Simulation summary

According to r2SCAN meta-GGA, La2Au3Ga4Al (P-4m2) has a number of electrons in occupied 5d states per La atom of 2.1, a centre of gravity of the occupied La 5d states with respect to the Fermi energy of -2.44 eV, a number of electrons in occupied 4f states per La atom of 0.2, a centre of gravity of the occupied La 4f states with respect to the Fermi energy of -1.83 eV, a number of electrons in occupied 5d states per Au atom of 9.5 and a centre of gravity of the occupied Au 5d states with respect to the Fermi energy of -5.29 eV.

According to r2SCAN meta-GGA, Ga3ZnRh4La2 (P-4m2, #115) has a number of electrons in occupied 5d states per La atom of 2.0, a centre of gravity of the occupied La 5d states with respect to the Fermi energy of -2.73 eV, a number of electrons in occupied 4f states per La atom of 0.2, a centre of gravity of the occupied La 4f states with respect to the Fermi energy of -1.86 eV, a number of electrons in occupied 4d states per Rh atom of 8.5 and a centre of gravity of the occupied Rh 4d states with respect to the Fermi energy of -2.39 eV.

According to r2SCAN meta-GGA, RhLaSi (P2_1/c, #14) has a number of electrons in occupied 5d states per La atom of 2.0, a centre of gravity of the occupied La 5d states with respect to the Fermi energy of -2.58 eV, a number of electrons in occupied 4f states per La atom of 0.2, a centre of gravity of the occupied La 4f states with respect to the Fermi energy of -1.91 eV, a number of electrons in occupied 4d states per Rh atom of 8.4 and a centre of gravity of the occupied Rh 4d states with respect to the Fermi energy of -2.96 eV.

According to r2SCAN meta-GGA, Sc6SbP3S2 (C2/m, #12) has a number of electrons in occupied 3p states per P atom of 4.1, a centre of gravity of the occupied P 3p states with respect to the Fermi energy of -3.44 eV, a number of electrons in occupied 3p states per S atom of 4.8 and a centre of gravity of the occupied S 3p states with respect to the Fermi energy of -4.93 eV.

According to r2SCAN meta-GGA, Gd2CoSi2 (C2/m) has a number of electrons in occupied 3p states per Si atom of 3.0 and a centre of gravity of the occupied Si 3p states with respect to the Fermi energy of -2.60 eV.

At the r2SCAN meta-GGA level, Ir5La (P6/mmm, #191) shows a number of electrons in occupied 5d states per La atom of 2.2, a centre of gravity of the occupied La 5d states with respect to the Fermi energy of -2.96 eV, a number of electrons in occupied 4f states per La atom of 0.2, a centre of gravity of the occupied La 4f states with respect to the Fermi energy of -1.76 eV, a number of electrons in occupied 5d states per Ir atom of 7.9 and a centre of gravity of the occupied Ir 5d states with respect to the Fermi energy of -2.98 eV.

At the r²SCAN+rVV10 level, Ta2Ba3S7 (I4/mmm, #139) shows a number of electrons in occupied 5p states per Ba atom of 6.0, a centre of gravity of the occupied Ba 5p states with respect to the Fermi energy of -13.65 eV, a number of electrons in occupied 5d states per Ta atom of 3.9, a number of electrons in occupied 3p states per S atom of 4.9 and a centre of gravity of the occupied S 3p states with respect to the Fermi energy of -3.77 eV.

According to r²SCAN+rVV10, C15H10N4O2 (P-1) has a number of electrons in occupied 2p states per C atom of 2.7, a centroid of the occupied C 2p PDOS (E_VBM = 0) of -4.82 eV, a number of electrons in occupied 1s states per H atom of 0.7, a centroid of the occupied H 1s PDOS (E_VBM = 0) of -5.52 eV, a number of electrons in occupied 2p states per O atom of 4.6 and a centroid of the occupied O 2p PDOS (E_VBM = 0) of -3.31 eV.

According to r2SCAN meta-GGA, IrLaC2 (Cc, #9) has a number of electrons in occupied 2p states per C atom of 3.1 and a centre of gravity of the occupied C 2p states with respect to the Fermi energy of -5.44 eV.

At the r2SCAN meta-GGA level, RhNi3La2Si4 (P-4m2, #115) shows a number of electrons in occupied 4d states per Rh atom of 8.3, a centre of gravity of the occupied Rh 4d states with respect to the Fermi energy of -3.23 eV, a number of electrons in occupied 3p states per Si atom of 2.9 and a centre of gravity of the occupied Si 3p states with respect to the Fermi energy of -3.38 eV.

According to r2SCAN meta-GGA, LaAu2(SO4)4 (C2/m) has a number of electrons in occupied 3p states per S atom of 1.2, a centroid of the occupied S 3p PDOS (E_VBM = 0) of -7.72 eV, a number of electrons in occupied 2p states per O atom of 4.8 and a centroid of the occupied O 2p PDOS (E_VBM = 0) of -4.55 eV.

According to r2SCAN meta-GGA, Pt5RhV2 (Amm2, #38) has a number of electrons in occupied 3d states per V atom of 3.7, a centre of gravity of the occupied V 3d states with respect to the Fermi energy of -2.46 eV, a number of electrons in occupied 4d states per Rh atom of 8.3, a centre of gravity of the occupied Rh 4d states with respect to the Fermi energy of -2.95 eV, a number of electrons in occupied 5d states per Pt atom of 8.9 and a centre of gravity of the occupied Pt 5d states with respect to the Fermi energy of -4.01 eV.

According to r2SCAN meta-GGA, Al2IrRhFe2Zr2 (P-4m2, #115) has a number of electrons in occupied 4d states per Zr atom of 3.1, a centroid of the occupied Zr 4d PDOS (E_VBM = 0) of -3.01 eV, a number of electrons in occupied 3d states per Fe atom of 7.0, a centroid of the occupied Fe 3d PDOS (E_VBM = 0) of -1.36 eV, a number of electrons in occupied 4d states per Rh atom of 8.3 and a centroid of the occupied Rh 4d PDOS (E_VBM = 0) of -3.36 eV.

At the r²SCAN+rVV10 level, C12H16Br2CuN4O4 (P2_1/c, #14) shows a number of electrons in occupied 2p states per N atom of 3.8, a centroid of the occupied N 2p PDOS (E_VBM = 0) of -5.80 eV, a number of electrons in occupied 1s states per H atom of 0.5, a centroid of the occupied H 1s PDOS (E_VBM = 0) of -6.85 eV, a number of electrons in occupied 3d states per Cu atom of 9.2 and a centroid of the occupied Cu 3d PDOS (E_VBM = 0) of -2.09 eV.

At the r2SCAN meta-GGA level, Zn3AuZr4 (Pmm2, #25) shows a number of electrons in occupied 4d states per Zr atom of 3.3, a centre of gravity of the occupied Zr 4d states with respect to the Fermi energy of -1.55 eV, a number of electrons in occupied 5d states per Au atom of 9.5, a centre of gravity of the occupied Au 5d states with respect to the Fermi energy of -5.43 eV, a number of electrons in occupied 3d states per Zn atom of 9.9 and a centre of gravity of the occupied Zn 3d states with respect to the Fermi energy of -7.25 eV.

At the r²SCAN+rVV10 level, Ga2BaAs2 (P2_1/c, #14) shows a number of electrons in occupied 5p states per Ba atom of 6.0, a centroid of the occupied Ba 5p PDOS (E_VBM = 0) of -13.52 eV, a number of electrons in occupied 4s states per Ga atom of 1.1, a centroid of the occupied Ga 4s PDOS (E_VBM = 0) of -6.37 eV, a number of electrons in occupied 4p states per Ga atom of 2.0 and a number of electrons in occupied 4s states per As atom of 1.6.

According to r2SCAN meta-GGA, BaCu2CrS4 (I222) has a number of electrons in occupied 3p states per S atom of 4.9 and a centroid of the occupied S 3p PDOS (E_VBM = 0) of -3.43 eV.

According to r2SCAN meta-GGA, Au3Sr2P (Pmm2, #25) has a number of electrons in occupied 5d states per Au atom of 9.8, a centre of gravity of the occupied Au 5d states with respect to the Fermi energy of -4.70 eV, a number of electrons in occupied 3p states per P atom of 4.4 and a centre of gravity of the occupied P 3p states with respect to the Fermi energy of -3.11 eV.

According to r2SCAN meta-GGA, ZrNb2Ir (F-43m) has a number of electrons in occupied 4d states per Zr atom of 3.1, a centre of gravity of the occupied Zr 4d states with respect to the Fermi energy of -2.25 eV, a number of electrons in occupied 4d states per Nb atom of 4.3, a centre of gravity of the occupied Nb 4d states with respect to the Fermi energy of -1.86 eV, a number of electrons in occupied 5d states per Ir atom of 7.8 and a centre of gravity of the occupied Ir 5d states with respect to the Fermi energy of -3.37 eV.

At the r2SCAN meta-GGA level, AlZnAg5 (Cmcm, #63) shows a number of electrons in occupied 4d states per Ag atom of 9.8, a centre of gravity of the occupied Ag 4d states with respect to the Fermi energy of -5.14 eV, a number of electrons in occupied 3d states per Zn atom of 10, a centre of gravity of the occupied Zn 3d states with respect to the Fermi energy of -7.63 eV, a number of electrons in occupied 3p states per Al atom of 2.8 and a centre of gravity of the occupied Al 3p states with respect to the Fermi energy of -3.22 eV.

At the r2SCAN meta-GGA level, PtKS2O9 (P-1, #2) shows a number of electrons in occupied 2p states per O atom of 4.7 and a centre of gravity of the occupied O 2p states with respect to the Fermi energy of -3.80 eV.

According to r2SCAN meta-GGA, Ir3Rh2Mo3 (Immm, #71) has a number of electrons in occupied 4d states per Mo atom of 5.1, a centre of gravity of the occupied Mo 4d states with respect to the Fermi energy of -3.16 eV, a number of electrons in occupied 4d states per Rh atom of 8.2, a centre of gravity of the occupied Rh 4d states with respect to the Fermi energy of -3.19 eV, a number of electrons in occupied 5d states per Ir atom of 7.8 and a centre of gravity of the occupied Ir 5d states with respect to the Fermi energy of -3.62 eV.

At the r2SCAN meta-GGA level, In2Y (P6/mmm, #191) shows a number of electrons in occupied 4d states per Y atom of 2.2, a centre of gravity of the occupied Y 4d states with respect to the Fermi energy of -1.99 eV, a number of electrons in occupied 5s states per In atom of 1.0, a centre of gravity of the occupied In 5s states with respect to the Fermi energy of -6.38 eV, a number of electrons in occupied 5p states per In atom of 2.2 and a centre of gravity of the occupied In 5p states with respect to the Fermi energy of -3.07 eV.

According to r²SCAN+rVV10, C8H16Cl5NbO2 (P-1, #2) has a number of electrons in occupied 4d states per Nb atom of 2.9, a centroid of the occupied Nb 4d PDOS (E_VBM = 0) of -2.87 eV, a number of electrons in occupied 1s states per H atom of 0.7, a centroid of the occupied H 1s PDOS (E_VBM = 0) of -4.78 eV, a number of electrons in occupied 2p states per C atom of 3.0 and a centroid of the occupied C 2p PDOS (E_VBM = 0) of -4.25 eV.

At the r2SCAN meta-GGA level, Ga2PtNb (P4/mmm, #123) shows a number of electrons in occupied 4p states per Ga atom of 2.1 and a centre of gravity of the occupied Ga 4p states with respect to the Fermi energy of -4.21 eV.

At the r2SCAN meta-GGA level, Pt6Ni2LaCaB2 (Cmmm, #65) shows a number of electrons in occupied 5d states per La atom of 2.1, a centre of gravity of the occupied La 5d states with respect to the Fermi energy of -3.92 eV, a number of electrons in occupied 4f states per La atom of 0.2, a centre of gravity of the occupied La 4f states with respect to the Fermi energy of -3.03 eV, a number of electrons in occupied 3d states per Ni atom of 8.8 and a centre of gravity of the occupied Ni 3d states with respect to the Fermi energy of -1.35 eV.

According to r2SCAN meta-GGA, SnPt3La2Si4 (P-4m2, #115) has a number of electrons in occupied 5s states per Sn atom of 1.2, a centre of gravity of the occupied Sn 5s states with respect to the Fermi energy of -8.44 eV, a number of electrons in occupied 5p states per Sn atom of 2.5, a centre of gravity of the occupied Sn 5p states with respect to the Fermi energy of -4.72 eV, a number of electrons in occupied 3p states per Si atom of 2.7 and a centre of gravity of the occupied Si 3p states with respect to the Fermi energy of -3.97 eV.

According to r2SCAN meta-GGA, GaRhYCa (Amm2, #38) has a number of electrons in occupied 4d states per Y atom of 1.9, a centre of gravity of the occupied Y 4d states with respect to the Fermi energy of -1.96 eV, a number of electrons in occupied 4d states per Rh atom of 8.5, a centre of gravity of the occupied Rh 4d states with respect to the Fermi energy of -2.34 eV, a number of electrons in occupied 4s states per Ga atom of 1.4 and a centre of gravity of the occupied Ga 4s states with respect to the Fermi energy of -6.42 eV.

According to r2SCAN meta-GGA, Dy3CuGeS7 (P63) has a number of electrons in occupied 5d states per Dy atom of 1.8, a number of electrons in occupied 3d states per Cu atom of 9.7, a centroid of the occupied Cu 3d PDOS (E_VBM = 0) of -1.80 eV, a number of electrons in occupied 4s states per Ge atom of 1.2, a centroid of the occupied Ge 4s PDOS (E_VBM = 0) of -10.41 eV and a number of electrons in occupied 4p states per Ge atom of 2.2.

According to r2SCAN meta-GGA, LaZr2Zn (P4mm) has a number of electrons in occupied 3d states per Zn atom of 9.9 and a centre of gravity of the occupied Zn 3d states with respect to the Fermi energy of -7.35 eV.

According to r²SCAN+U, CrRhSbO6 (P42nm) has a number of electrons in occupied 3d states per Cr atom of 4.0, a centroid of the occupied Cr 3d PDOS (E_VBM = 0) of -2.90 eV, a number of electrons in occupied 4d states per Rh atom of 7.0, a centroid of the occupied Rh 4d PDOS (E_VBM = 0) of -3.32 eV, a number of electrons in occupied 5s states per Sb atom of 0.7 and a centroid of the occupied Sb 5s PDOS (E_VBM = 0) of -9.22 eV.

According to r2SCAN meta-GGA, AgNi2Ca2 (Immm, #71) has a number of electrons in occupied 3d states per Ni atom of 9.1, a centre of gravity of the occupied Ni 3d states with respect to the Fermi energy of -1.37 eV, a number of electrons in occupied 4d states per Ag atom of 9.9 and a centre of gravity of the occupied Ag 4d states with respect to the Fermi energy of -5.14 eV.